1. vacuum-separated HfO$_{2}$ (011) slab containing 8 cation planes and constructed from the non-centrosymmetric orthorhombic structure (space group Pca2_1), polar along c, added F⁻/H⁺ ion pairs at 1 per 37 Å² cell, anion on the positive face and cation on the negative: r2SCAN+rVV10 (remark: not checked against measurements) bulk-normalized polar displacement at the slab center (component along the bulk polarization) 106 %, magnitude of the in-plane relative cation–anion displacement in the middle of the slab 0.215 angstrom, cation off-centering with respect to the anion sublattice in the middle of the film, toward the positive face 0.218 angstrom
2. vacuum-separated ZrO$_{2}$ (001) slab containing 6 cation planes and constructed from the non-centrosymmetric orthorhombic structure (space group Pca2_1), polar along c, added F⁻/H⁺ ion pairs at 1 per 27 Å² cell, anion on the positive face and cation on the negative: r2SCAN+rVV10 (remark: not checked against measurements) bulk-normalized polar displacement at the slab center (component along the bulk polarization) 110 %, magnitude of the in-plane relative cation–anion displacement in the middle of the slab 0.009 angstrom, cation off-centering with respect to the anion sublattice in the middle of the film, toward the positive face 0.319 angstrom